Computed values

An O atom (bonded to 1 In, 1 Ga and 1 Zn; 1.82 Å from the defect) at interstitial H (charge +1; as a hydroxyl; nearest metals In at 2.4 Å, Zn at 2.6 Å, In at 2.6 Å, In at 2.9 Å and Ga at 3.0 Å) in amorphous In-Ga-Zn oxide (In:Ga:Zn = 3:1:1) was studied in r²SCAN (remark: not checked against measurements; a learned potential made the glass; without the cell's charged background, about 0.2 eV higher per unit of positive charge; with the core hole its sign may differ), where its O 1s binding energy shift in the initial-state approximation, relative to the O mean in the pristine film equals -0.10 eV and its initial-state ΔBE(O 1s) vs. the same atom without the defect equals 0.17 eV. An O atom (bonded to 1 In and 2 Ga; 2.79 Å from the defect) at an O vacancy with one H 2.1 Å away (charge -1; as H on metal; the missing O was bonded to 1 In and 2 Ga; the metals nearest to the vacant site are Ga at 1.6 Å, Ga at 1.6 Å, In at 2.3 Å, Ga at 3.5 Å and Ga at 3.8 Å) in amorphous multicomponent oxide with In, Ga and Zn cations in a mole ratio of 2:3:1 was studied in r²SCAN (remark: not checked against measurements; a learned potential made the glass; metals trap two of the electrons, and in HSE06 such forms are almost never as stable as charge +1; without the cell's charged background, about 0.2 eV higher per unit of positive charge; with the core hole its sign may differ), where its O 1s binding energy shift in the initial-state approximation, relative to the O mean in the pristine film equals -0.39 eV and its initial-state ΔBE(O 1s) vs. the same atom without the defect equals -0.17 eV. An O atom (bonded to 1 Ga and 2 Zn; 2.98 Å from the defect) (the lower in shift of 2 such) at an O vacancy with one H 4.0 Å away (charge -1; as H on metal; the missing O was bonded to 1 Ga and 2 Zn; the metals nearest to the vacant site are Zn at 1.4 Å, Zn at 1.7 Å, Ga at 2.1 Å, Ga at 3.1 Å and Zn at 3.2 Å) in amorphous Ga-Zn-O with Ga:Zn = 1:2 was studied in r²SCAN (remark: not checked against measurements; a learned potential made the glass; metals trap two of the electrons, and in HSE06 such forms are almost never as stable as charge +1; without the cell's charged background, about 0.2 eV higher per unit of positive charge; with the core hole its sign may differ), where its O 1s binding energy shift in the initial-state approximation, relative to the O mean in the pristine film equals -0.19 eV and its initial-state ΔBE(O 1s) vs. the same atom without the defect equals 0.03 eV. Within r²SCAN, an O atom (bonded to 4 In; 3.92 Å from the defect) at an O vacancy (charge +2; the missing O was bonded to 2 In and 1 Zn; nearest metals Zn at 2.1 Å, In at 2.4 Å, In at 2.8 Å, Zn at 3.1 Å and Zn at 3.1 Å) in amorphous multicomponent oxide with In, Ga and Zn cations in a mole ratio of 2:1:3 (remark: not checked against measurements; a learned potential made the glass; includes a lasting rearrangement of the glass; without the cell's charged background, about 0.2 eV higher per unit of positive charge; with the core hole its sign may differ) is found to have an O 1s binding energy shift in the initial-state approximation, relative to the O mean in the pristine film of -0.31 eV and an initial-state ΔBE(O 1s) vs. the same atom without the defect of 0.08 eV. Within r²SCAN, an O atom (bonded to 4 In; 2.94 Å from the defect) at interstitial H (charge +1; as a hydroxyl; nearest metals In at 2.5 Å, In at 2.6 Å, In at 2.6 Å, In at 3.0 Å and In at 3.4 Å) in amorphous In2O3 (a-In2O3) (remark: not checked against measurements; a learned potential made the glass; without the cell's charged background, about 0.2 eV higher per unit of positive charge; with the core hole its sign may differ) is found to have an O 1s binding energy shift in the initial-state approximation, relative to the O mean in the pristine film of 0.17 eV and an initial-state ΔBE(O 1s) vs. the same atom without the defect of 0.29 eV. An O atom (bonded to 1 In, 1 Ga and 1 Zn; 3.21 Å from the defect) at interstitial H (charge +1; as a hydroxyl; nearest metals Ga at 2.5 Å, In at 2.7 Å, Zn at 2.8 Å, Ga at 3.1 Å and In at 3.1 Å) in amorphous multicomponent oxide with In, Ga and Zn cations in a mole ratio of 3:2:1 was studied in r²SCAN (remark: not checked against measurements; a learned potential made the glass; includes a lasting rearrangement of the glass; without the cell's charged background, about 0.2 eV higher per unit of positive charge; with the core hole its sign may differ), where its O 1s binding energy shift in the initial-state approximation, relative to the O mean in the pristine film equals 0.52 eV and its initial-state ΔBE(O 1s) vs. the same atom without the defect equals 0.04 eV. An O atom (bonded to 3 In; 3.13 Å from the defect) at interstitial H (charge +1; as a hydroxyl; nearest metals Zn at 2.3 Å, In at 2.6 Å, In at 2.7 Å, In at 2.8 Å and In at 3.0 Å) in amorphous In-Zn oxide (In:Zn = 2:1) was studied in r²SCAN (remark: not checked against measurements; a learned potential made the glass; without the cell's charged background, about 0.2 eV higher per unit of positive charge; with the core hole its sign may differ), where its O 1s binding energy shift in the initial-state approximation, relative to the O mean in the pristine film equals -0.04 eV and its initial-state ΔBE(O 1s) vs. the same atom without the defect equals 0.06 eV. An O atom (bonded to 3 Ga; 3.28 Å from the defect) at interstitial H (charge -1; as a hydroxyl; nearest metals Zn at 2.4 Å, Ga at 2.4 Å, Ga at 2.4 Å, Zn at 2.5 Å and Ga at 2.6 Å) in amorphous Ga-Zn-O with Ga:Zn = 2:1 was studied in r²SCAN (remark: not checked against measurements; a learned potential made the glass; metals trap two of the electrons; includes a lasting rearrangement of the glass; without the cell's charged background, about 0.2 eV higher per unit of positive charge; with the core hole its sign may differ), where its O 1s binding energy shift in the initial-state approximation, relative to the O mean in the pristine film equals 0.46 eV and its initial-state ΔBE(O 1s) vs. the same atom without the defect equals -0.02 eV.